First-principles data

tetragonal Zr₆N₅ (P4/mmm); r2SCAN; volume 13.2 Å³/atom
Ni2GeO4 (Fd-3m), start: r²SCAN; G0W0@r2SCAN; band gap by G0W0 from r2SCAN 3.65 eV; least direct gap within one spin by G0W0 from r2SCAN 3.65 eV; splitting of the conduction edge between the spins by G0W0 from r2SCAN 0.00 eV; splitting of the valence edge between the spins by G0W0 from r2SCAN 0.00 eV
dolomite CaMg(CO3)2 (R-3); DD-r2SCANH; calculated band gap 9.78 eV
PdBe5 (F-43m); r2SCAN; bulk modulus 152 GPa
hexagonal Zr₇TaN₈ (P-6m2); isotropic Eliashberg theory in r2SCAN; superconducting temperature by isotropic Eliashberg theory 3.2 K
BaZnI4 (P21/c); r2SCAN; formation energy -1.36 eV/atom
tetragonal CaHfV₂O₈ (I-4), temperature: 300; Boltzmann equation in PET-MAD, on a structure that the potential relaxed and DFT didn't; share of the lattice thermal conductivity that is tunnelling between modes at 300 K by the Boltzmann equation in a learned potential 25.87 %; share of the heat-carrying phonons' scattering that is by four-phonon collisions at 300 K by the Boltzmann equation in a learned potential 1.6 %; free path beyond which half of the heat is carried at 300 K by the Boltzmann equation in a learned potential 32.5 nm; lattice thermal conductivity along a at 300 K by the Boltzmann equation in a learned potential 3.19 W/(m K); lattice thermal conductivity along b at 300 K by the Boltzmann equation in a learned potential 3.19 W/(m K); lattice thermal conductivity along c at 300 K by the Boltzmann equation in a learned potential 2.74 W/(m K)
tetragonal HgZnGeS₄ (I-4); r2SCAN+rVV10; shear modulus 21 GPa; Young's modulus 55 GPa
Sr2PtIn2As3 (P-6m2); r2SCAN; calculated band gap 0.00 eV
CeMg2Si2-type BaPd₂As₂; phonons alone in r2SCAN, at 300 K; mean free path of electrons at 300 K in r2SCAN 9.1 nm
orthorhombic ordered In₀.₈Ga₀.₂N (Cmc2₁), gap: G0W0, wavelength: 193, period: 100, width: 30, height: 150; Meep, on r2SCAN with the gap of G0W0@r2SCAN; wire-grid extinction ratio at 193 nm 43.8 dB; wire-grid transmittance at 193 nm 28 %
monoclinic GaSiPN₄ (Cc), (110) face; r2SCAN (remark: may be polar); surface energy 2.42 J/m2
CuSiTe2 (P3m1), spin-orbit: if heavy; Eliashberg theory (on r2SCAN's linear response, with PBEsol's spin-orbit correction); coherence length without defects in r2SCAN, with any correction for spin-orbit coupling 765 nm; product of λ and the phonons' mean square energy in r2SCAN, with any correction for spin-orbit coupling 119 meV²
tetragonal Hg₂CdZnTe₄ (I-42m); r2SCAN+rVV10; volume 32.9 Å³/atom
orthorhombic Mn₂PtO₆ (Pnnm), double counting: following, bands: pbesol, kelvin: 600, wavelength: 633; PBEsol+DMFT at 600 K with no U on the anions, paramagnetic, at long wavelengths; long-wave refractive index by DMFT 3.23
cubic LiSc₄Ru₃Rh₃Sb₄ (P-43m); r2SCAN+rVV10; density 8.33 g/cm³; energy above competing phases 114 meV/atom; cohesive energy 5.19 eV/atom; states at Fermi level 0.45 per eV per atom
BaPb3Fe2Nb2O12 (Aem2); r2SCAN+U; magnetic moment 0.00 μB/atom
monoclinic LiMo₂O₃(OH) (Cm); r2SCAN+U; density 5.22 g/cm³
orthorhombic Cs₂TlAs₃P₄ (Cmc2₁), (110) face; r2SCAN+rVV10; ionization potential 3.52 eV
cubic MgSc₂O₄ (Fd-3m), temperature: 300; r2SCAN; lattice thermal conductivity in its best direction at 300 K by the Boltzmann equation in r2SCAN 23.03 W/(m K); mean lattice thermal conductivity with one isotope of each element at 300 K by the Boltzmann equation in r2SCAN 23.31 W/(m K); share of the heat-carrying phonons' scattering that is by four-phonon collisions at 300 K by the Boltzmann equation in r2SCAN 3.3 %; free path beyond which half of the heat is carried at 300 K by the Boltzmann equation in r2SCAN 114.2 nm; lattice thermal conductivity along a at 300 K by the Boltzmann equation in r2SCAN 23.03 W/(m K); lattice thermal conductivity along b at 300 K by the Boltzmann equation in r2SCAN 23.03 W/(m K)
hexagonal W₂N (P6₃/mmc), (0001) face; r2SCAN; work function 5.73 eV
LiPN2 (I-42d); r2SCAN; density 2.95 g/cm³; energy above competing phases -212 meV/atom; cohesive energy 4.60 eV/atom
tetragonal RbNaAl₂Te₄ (P4/mcc); r2SCAN+rVV10; density 4.49 g/cm³; energy above competing phases 7 meV/atom; cohesive energy 3.32 eV/atom
monoclinic Ni₂FeF₆ (P2₁/c); r2SCAN+U; formation energy -2.38 eV/atom
hexagonal PbCoSiO₄ (P6₃); r2SCAN+U (remark: the magnetic order is undecided); magnetic moment 0.00 μB/atom
In5AlS9 (P63cm); r2SCAN+rVV10; volume 21.9 Å³/atom
orthorhombic InGa₂AlBi₂Sb₂ (Fmm2); r2SCAN; volume 32.0 Å³/atom
orthorhombic ZrCoGe (Pnma), (210) face; r2SCAN; surface energy 1.88 J/m2
tetragonal Ni₅SbTe₂ (I4/mmm); r2SCAN; resistivity at 300 K of a square wire 8 nm wide in r2SCAN 26.9 μΩ cm
trigonal MoBSe₃ (P-3m1); r2SCAN+rVV10; magnetic moment 0.00 μB/atom
ScTiS3 (R-3); r2SCAN; volume 20.2 Å³/atom
orthorhombic AgPdAuO₄ (Pmc2₁); HSE06; calculated band gap 0.93 eV